Within r2SCAN+D3(BJ)-ATM, Be2ZnCdSe4 (space group Pm) is found to have a relative permittivity εr (electronic contribution, averaged over directions) of 6.080 and a directionally averaged long-wavelength refractive index of 2.466.
FrRbNa2OBr2 (space group I4mm) was studied in DFT-r2SCAN, where its relative permittivity εr (electronic contribution, averaged over directions) equals 2.915 and its directionally averaged long-wavelength refractive index equals 1.707.
BiSbO4 (space group I41/a) was studied in DFT-r2SCAN, where its relative permittivity εr (electronic contribution, averaged over directions) equals 5.354, its directionally averaged long-wavelength refractive index equals 2.314 and its refractive index difference ne − no equals -0.036.
Within EV93, LuGaF6 (space group R-3) is found to have a relative permittivity εr (electronic contribution, averaged over directions) of 2.119, a directionally averaged long-wavelength refractive index of 1.456 and a refractive index difference ne − no of 0.008.
As measured, ZrO2 (cubic, Fm-3m) has a refractive index of 2.15 (probably yttria-stabilised). As measured, ZrO2 (phase not stated) has an electronic permittivity of 4.8 (refractive index squared). ZrO2 (space group C2/m) was studied in SOGGA11, where its relative permittivity εr (electronic contribution, averaged over directions) equals 4.005 and its directionally averaged long-wavelength refractive index equals 2.001.
Ca3AlAsO3 (space group P63/mmc) was studied in DFT-PBEsol (remark: doubtful), where its relative permittivity εr (electronic contribution, averaged over directions) equals 6.479 and its directionally averaged long-wavelength refractive index equals 2.546.
FrCs3I4 (space group Cmmm) (cell parameters taken from FrCs3Br4) was studied in DFT-PBEsol, where its relative permittivity εr (electronic contribution, averaged over directions) equals 3.280 and its directionally averaged long-wavelength refractive index equals 1.811.
Within r2SCAN+D3(BJ), Au2AsPS8 (space group C2) (remark: doubtful) is found to have a relative permittivity εr (electronic contribution, averaged over directions) of 8.125 and a directionally averaged long-wavelength refractive index of 2.850.
Zn2Si2SbAs3 (space group C2) was studied in DFT-PBEsol (remark: doubtful), where its relative permittivity εr (electronic contribution, averaged over directions) equals 14.48 and its directionally averaged long-wavelength refractive index equals 3.805.
Within DFT-PBEsol, Cs2Rb2Mg3CdP4 (space group Fmm2) (remark: doubtful) is found to have a relative permittivity εr (electronic contribution, averaged over directions) of 7.005 and a directionally averaged long-wavelength refractive index of 2.647.
CaO3 (space group Aea2) was studied in DFT-PBEsol, where its relative permittivity εr (electronic contribution, averaged over directions) equals 3.281 and its directionally averaged long-wavelength refractive index equals 1.811.
CsLiTeBrCl5 (space group P1) was studied in DFT-r2SCAN, where its relative permittivity εr (electronic contribution, averaged over directions) equals 2.974 and its directionally averaged long-wavelength refractive index equals 1.724.
Within EV93, Cs2SiAsP (space group Ima2) is found to have a relative permittivity εr (electronic contribution, averaged over directions) of 5.292 and a directionally averaged long-wavelength refractive index of 2.300.
Within r2SCAN+D4, ordered Zn0.5Cd0.5P2 (space group Pc) is found to have a relative permittivity εr (electronic contribution, averaged over directions) of 8.944 and a directionally averaged long-wavelength refractive index of 2.991.
Within DFT-PBEsol, RbCsAg3AuSb2 (space group Cm) (remark: doubtful) is found to have a relative permittivity εr (electronic contribution, averaged over directions) of 12.38 and a directionally averaged long-wavelength refractive index of 3.518.
Within DFT-PBEsol, La6BiAsO12 (space group R-3) is found to have a relative permittivity εr (electronic contribution, averaged over directions) of 5.036, a directionally averaged long-wavelength refractive index of 2.244 and a refractive index difference ne − no of -0.087.
BaCaBiPO6 (space group R3) was studied in SOGGA11, where its relative permittivity εr (electronic contribution, averaged over directions) equals 5.137, its directionally averaged long-wavelength refractive index equals 2.267 and its refractive index difference ne − no equals -0.088.
Within DFT-PBEsol, HgAlSI (space group P3m1) (remark: doubtful: differences from other cells or methods may come from unequal k-meshes, smearings or other settings) is found to have a relative permittivity εr (electronic contribution, averaged over directions) of 6.072.
Within r2SCAN+D4, Sr5SeS3Te (space group Cm) is found to have a relative permittivity εr (electronic contribution, averaged over directions) of 4.595 and a directionally averaged long-wavelength refractive index of 2.143.
Sr2GaO3H (space group I4mm) was studied in DFT (LDA), where its relative permittivity εr (electronic contribution, averaged over directions) equals 4.175, its directionally averaged long-wavelength refractive index equals 2.043 and its refractive index difference ne − no equals -0.001.
Within r2SCAN+D3(BJ), Mg2SnGeO6 (space group R3) is found to have a relative permittivity εr (electronic contribution, averaged over directions) of 3.494, a directionally averaged long-wavelength refractive index of 1.869 and a refractive index difference ne − no of -0.092.
NaTlSeS2 (space group Cc) was studied in DFT-PBEsol (remark: doubtful), where its relative permittivity εr (electronic contribution, averaged over directions) equals 9.728 and its directionally averaged long-wavelength refractive index equals 3.119.
SiSe2O6 (space group P21/c) was studied in r2SCAN+D3(BJ), where its relative permittivity εr (electronic contribution, averaged over directions) equals 3.307 and its directionally averaged long-wavelength refractive index equals 1.819.
Within r2SCAN+D3(BJ), Ag2LaYSe4 (space group P2/m) (cell parameters taken from Na2LaYSe4) is found to have a relative permittivity εr (electronic contribution, averaged over directions) of 7.305 and a directionally averaged long-wavelength refractive index of 2.703.
In the lab, unstrained CdS (P63mc) shows an electronic permittivity of 5.26 and a refractive index of 2.48 (at 630 nm). Within DFT-r2SCAN, CdS (space group P42/mnm) (-3.6% strain along [110], no Poisson relaxation) is found to have a relative permittivity εr (electronic contribution, averaged over directions) of 5.177 and a directionally averaged long-wavelength refractive index of 2.275.
RbKAu2C4 (space group P-4m2) was studied in DFT-r2SCAN, where its relative permittivity εr (electronic contribution, averaged over directions) equals 3.866, its directionally averaged long-wavelength refractive index equals 1.966 and its refractive index difference ne − no equals -0.379.
Within DFT-PBEsol, Mg2Cd2Te3S (space group Cm) (remark: doubtful) is found to have a relative permittivity εr (electronic contribution, averaged over directions) of 6.720 and a directionally averaged long-wavelength refractive index of 2.592.
wurtzite-stannite Cu2ZnSiS4 was studied in r2SCAN+D3(BJ)-ATM, where its relative permittivity εr (electronic contribution, averaged over directions) equals 6.695 and its directionally averaged long-wavelength refractive index equals 2.587.
Within DFT-PBEsol, Li4Ag4Se3S (space group Cm) (remark: doubtful) is found to have a relative permittivity εr (electronic contribution, averaged over directions) of 7.334 and a directionally averaged long-wavelength refractive index of 2.708.
Hf3PbO8 (space group I-42m) was studied in DFT-PBEsol, where its relative permittivity εr (electronic contribution, averaged over directions) equals 5.872, its directionally averaged long-wavelength refractive index equals 2.423 and its refractive index difference ne − no equals -0.151.
Within DFT-PBEsol, Cs2AuAs (space group Cmcm) ((001) plane strained biaxially by +0.75%) (remark: doubtful) is found to have a relative permittivity εr (electronic contribution, averaged over directions) of 7.577 and a directionally averaged long-wavelength refractive index of 2.753.
LiYAuAl (space group F-43m) was studied in DFT-PBEsol (remark: doubtful), where its relative permittivity εr (electronic contribution, averaged over directions) equals 22.23 and its directionally averaged long-wavelength refractive index equals 4.715.